With GGA-PBE, we obtain for Sn2CdPb3Te6 in Amm2, orthorhombic (-1% biaxial strain in the (100) plane) a longest distance from Te to its first shell of neighbours of 3.349 Å and a strain normal to the (100) plane of 0.165 %.
With GGA-PBEsol, we obtain for ordered FeS0.25Te0.75 in Pmm2, orthorhombic a longest distance from Te to its first shell of neighbours of 2.554 Å.
With PBE+D3(BJ), we obtain for Bi3SbSeTe5 in Pm, monoclinic (-0.8% uniaxial strain along [100]) a longest distance from Te to its first shell of neighbours of 3.293 Å and a mean transverse strain of 0.270 %.
With PBE+D3(BJ), we obtain for ordered MoSe0.75Te1.25 in Pm, monoclinic (+1% biaxial strain in the (001) plane) a longest distance from Te to its first shell of neighbours of 2.815 Å and a strain normal to the (001) plane of -1.178 %.
With PBE+D3(BJ), we obtain for AuTeI in P21/c, monoclinic (-3% biaxial strain in the (010) plane) a longest distance from Te to its first shell of neighbours of 2.697 Å and a strain normal to the (010) plane of 3.580 %.
Calculations on InAgSeTe in I212121, orthorhombic (-0.8% biaxial strain in the (001) plane) with GGA-PBE yield a longest distance from Te to its first shell of neighbours of 2.828 Å and a strain normal to the (001) plane of 1.121 %.
Calculations on AlAgTe2 in Pm, monoclinic (-1.5% uniaxial strain along [100]) with GGA-PBEsol yield a longest distance from Te to its first shell of neighbours of 2.825 Å and a mean transverse strain of 0.599 %.
With PBE+D3(BJ), we obtain for SnTiZr2Te8 in P2/m, monoclinic (+2% uniaxial strain along [100]) a longest distance from Te to its first shell of neighbours of 3.047 Å and a mean transverse strain of -0.357 %.
With r2SCAN meta-GGA, we obtain for SnBeCTe in I212121, orthorhombic (at 3 GPa) a longest distance from Te to its first shell of neighbours of 2.733 Å and a change in volume of -3.509 %.
Calculations on ordered CdS0.25Se0.5Te0.25 in Pm, monoclinic (+1.5% biaxial strain in the (010) plane) with GGA-PBEsol yield a longest distance from Te to its first shell of neighbours of 2.810 Å and a strain normal to the (010) plane of -1.529 %.
With r2SCAN+D3(BJ), we obtain for ordered MoSe1.75Te0.25 in Cm, monoclinic (+1% uniaxial strain along [001]) a longest distance from Te to its first shell of neighbours of 2.708 Å and a mean transverse strain of -0.189 %.
With DFT-LDA, we obtain for GeSc2Se2Te2 in Imm2, orthorhombic (-3% biaxial strain in the (001) plane) (remark: doubtful) a longest distance from Te to its first shell of neighbours of 2.939 Å.
Calculations on ordered Sb2Se1.5Te1.5 in C2/m, monoclinic (at 3 GPa) with PBE+D3(BJ) yield a longest distance from Te to its first shell of neighbours of 3.039 Å and a change in volume of -6.166 %.
With PBE+D3(BJ), we obtain for Te3O4 in Pmmm, orthorhombic (at 6 GPa) a longest distance from Te to its first shell of neighbours of 2.608 Å and a change in volume of -10.14 %.
Calculations on marcasite-type RuTe2 in Pnnm, orthorhombic (+3.6% uniaxial strain along [100]) with GGA-PBE yield a longest distance from Te to its first shell of neighbours of 2.982 Å and a mean transverse strain of -0.956 %.
Calculations on Hg4SeTe2S in Aem2 (-2.25% biaxial strain in the (001) plane) with GGA-PBEsol yield a longest distance from Te to its first shell of neighbours of 2.810 Å and a strain normal to the (001) plane of 3.249 %.